Calculated properties

When the gas-phase dissociation AlHEt → AlH + C2H5 is calculated with B2GP-PLYP-D3(BJ)//ωB97X-D3(BJ) (remark: not checked against measurements), the bond cleavage energy at 0 K is 1.72 eV.